DFT results

Task: estimate the r2SCAN meta-GGA result for Gd2O3 (P-4m2).
Answer: largest spin moment on one atom 6.745 μB

Q: What does r2SCAN meta-GGA give for ordered W0.75Mo0.25N (Pmm2)?
A: The density of states within about 0.4 eV of the Fermi level is 0.501 states/eV per atom and the energy relative to the Imm2 order is -1.509 meV/atom.

Task: estimate the mTASK result for CdBe2HgSe4 (I-42m).
Answer: hole mass (harmonic mean over directions) 0.356 m_e

Task: estimate the SOGGA result for Hf4Si2CN (P-3m1).
Answer: volume 14.7 Å³ per atom

Task: estimate the r2SCAN meta-GGA result for Ti6CoZn (I4/mmm).
Answer: net magnetic moment 0.13 μB per atom

Task: estimate the HSE06 hybrid DFT result for Ni3AgSn2Sb (Cm).
Answer: elastic Debye temperature 273.1 K

Q: What does DFT-LDA give for tetragonal SiS2?
A: The hole mass (harmonic mean over directions) is 1.121 m_e.

Q: What does PET-OMat-S (machine-learned potential) give for IrCuAl2 (Cmme) (-2.4% uniaxial strain along [010], other dimensions held)?
A: The energy relative to the unstrained cell is 8.219 meV/atom and the uniaxial stress, positive in tension is -8.362 GPa.

Task: estimate the DFT (PBEsol) result for SiO2 (P2_1/c) (-1.5% biaxial strain in the (100) plane).
Answer: energy relative to the unstrained cell 0.392 meV/atom and mean in-plane stress, positive in tension -0.440 GPa

Task: estimate the MACE-MPA-0 (machine-learned potential) result for ordered ZnS0.5Te0.5 (I-42d).
Answer: bulk modulus 53 GPa

Q: What does r2SCAN meta-GGA give for La2Pt2Pd4B (I4/mmm) (-1% biaxial strain in the (001) plane)?
A: The strain normal to the (001) plane is 1.104 %.

Q: What does vdW-DF2 give for pyrochlore Lu2V2O7 (Fd-3m) (at 4 GPa)?
A: The net magnetic moment is 0.18 μB per atom.
In experiments on Lu2V2O7 (pyrochlore, Fd-3m) at ambient pressure, the saturation moment per atom is 0.169 μB (4.2 K).